Simulation summary

r²SCAN run on 4H-SiC (space group P63mc), interstitial B, 4H polytype, charge +2, C3v symmetry, atom: the defect's B, with 3 C and 3 Si as neighbours finished: ω_E (stiffest axis, all other atoms clamped) = 665 cm⁻¹, Einstein wavenumber along the intermediate principal axis (all other atoms fixed) = 661 cm⁻¹, lowest vibrational wavenumber from the single-atom partial Hessian (all other atoms frozen) = 421 cm⁻¹
ωB97M-V//ωB97X-D3(BJ) run on gaseous BCl3(NHMe2), name: trichloro(dimethylamine)boron (remark: not checked against measurements) finished: ionization energy without geometry relaxation = 10.25 eV, adiabatic ionization energy (cation is a weakly bound complex of fragments) = 9.20 eV